Calculations on LiYS2 (space group No. 141) ((001) biaxial strain, ε∥ = +1.6%, ε⊥ = 0) with SevenNet-l3i5 (machine-learned potential) yield a strain energy of 5.782 meV/atom and an average in-plane stress (tensile positive) of 2.656 GPa.